- SnHfSr₂O₆ (I4/m, #87), -3% (001) biaxial strain, out-of-plane dimension fixed: DFT (PBEsol) mean distance to the nearest neighbour 2.121 Å, shortest distance from Sr to its first shell of neighbours 2.527 Å, longest distance from Sr to its first shell of neighbours 2.765 Å
- TiSnBa₂O₆ (P4/mmm, #123), ε_[100] = +0.5%, uniaxial: rigid-ion Morse (force field) energy relative to the unstrained cell 0.183 meV/atom, uniaxial stress, positive in tension 0.868 GPa
- CoNi3GeSi3 (Pm), +2% biaxial strain in the (001) plane: GFN1-xTB (tight binding) (remark: doubtful: it relaxed to a cell whose proportions differ from the given one's by over 8%) volume 13.5 Å³/atom
- ZrSi₃C₄ (R3m, #160): DFT (PBEsol) mean electron effective mass 0.64 m_e
- MoCoGe (P-62m), on the lattice of TiCoGe: DFT-LDA net magnetic moment 0.10 μB/atom
- Li3Bi (P63/mmc): PET-OMAD-S (machine-learned potential) shear modulus (Hill average) 19.23 GPa, Young's modulus (Hill average) 45.50 GPa, elastic constant C11 62.54 GPa, elastic constant C12 11.82 GPa, elastic constant C13 2.45 GPa, elastic constant C33 57.84 GPa
- HgSnS₂ (P4̄m2, #115): PET-OMat-S (machine-learned potential) formation energy -0.13 eV/atom
- YCrO3 (Pnma): PBE+U largest spin moment on one atom 2.880 μB; vs measured: ordered moment 3 μB (orthorhombic perovskite, for Cr, neutron diffraction)
- AlInSe₃ (R3̄, #148): SevenNet-0 (machine-learned potential) lowest optical phonon at the zone centre (negative if imaginary) 35.15 cm⁻¹
- InScN₂ (R3̄m, #166), +2.4% (0001) biaxial strain, out-of-plane dimension fixed: PET-OMAD-S (machine-learned potential) lowest optical phonon at the zone centre (negative if imaginary) 132.5 cm⁻¹
- TaHfN (Pm, #6), 42% unlike-species pairs, Pm ordering: r2SCAN meta-GGA formation energy -1.23 eV/atom
- AuAgSSe (R3m, #160): DFT-LDA volume 22.6 Å³/atom
- GeInSbS₄ (I4̄m2, #119): optB88-vdW volume 23.5 Å³/atom
- NiPtCoFe (Pm, #6): PET-OMat-S (machine-learned potential) volume 12.4 Å³/atom
- NaLi2F3 (Immm), at 4.5 GPa: DFT (PBEsol) lattice constant a 2.887 Å, lattice constant b 4.268 Å, lattice constant c 8.831 Å, density 2.865 g/cm³, mean distance to the nearest neighbour 1.981 Å
- In₃CaNaP₄ (P4̄3m, #215), lattice parameters set to NaSrIn₃P₄ values: DFT (PBE) (remark: without LO-TO splitting) highest zone-center phonon frequency 326 cm-1
- Ru₂LaRbO₆ (P4/mmm, #123): r2SCAN meta-GGA net magnetic moment 0.40 μB/atom
- Cr₂MgSr₂O₇ (P4̄2₁m, #113): r2SCAN meta-GGA net magnetic moment 0.33 μB/atom
- Cu₂AgNi (P2, #3), +1.5% (001) biaxial strain: EAM (force field) volume 13.6 Å³/atom
- ReHfS₂Se₂ (P6̄m2, #187), +2.4% (0001) biaxial strain: PBE+D3(BJ) volume 21.4 Å³/atom
- Pb₄S₃Se (Cmmm, #65), +3% (001) biaxial strain: PET-OMat-S (machine-learned potential) (remark: without LO-TO splitting) highest zone-center phonon frequency 208 cm-1
- Sn₃Ge₃N₈ (R3, #146): DFT (PBE) (remark: without LO-TO splitting) highest zone-center phonon frequency 776 cm-1
- TaNbN2 (Pmm2): DFT (PBEsol) density of states within about 0.2 eV of the Fermi level 0.067 states/eV per atom, shear modulus (Hill average) 243.3 GPa, Young's modulus (Hill average) 593.0 GPa, Poisson's ratio (Hill average) 0.218, longitudinal speed of sound in a polycrystal 7.578 km/s, transverse speed of sound in a polycrystal 4.548 km/s
- MgLu2In (Fm-3m): DFT (PBEsol) elastic constant C44 63.67 GPa, Poisson's ratio (Hill average) 0.294
- SnPbSr₂O₆ (Fm3̄m, #225): DFT-LDA (remark: doubtful: the gap is so narrow that the bands may be crossed or inverted) computed band gap 0.03 eV
- TiSnPb₂O₆ (P4mm, #99): r2SCAN meta-GGA computed band gap 2.75 eV
- TiHfBaSrO₆ (P4/mmm, #123): MACE-MPA-0 (machine-learned potential) volume 13.6 Å³/atom
- TlBr, sheet, +1.6% biaxial strain in its plane: r2SCAN meta-GGA ionization energy 5.84 eV
- ScYSi (I4/mmm, #139): PET-OMat-S (machine-learned potential) elastic constant C44 43.68 GPa
- chalcopyrite SnZnAs₂ (I4̄2d, #122), pressurized to 1.5 GPa: DFT (PBEsol) computed band gap 0.00 eV; vs measured: SnZnAs2 (chalcopyrite, I-42d) at ambient pressure: band gap 0.73 eV (300 K)
- In₄TeSeS₂ (Fmm2, #42): SevenNet-0 (machine-learned potential) volume 29.9 Å³/atom
- Mn₃LiNaO₆ (C2, #5): DFT (PBEsol) (remark: doubtful: the gap is so narrow that the bands may be inverted) hole mass (harmonic mean over directions) 5.353 m_e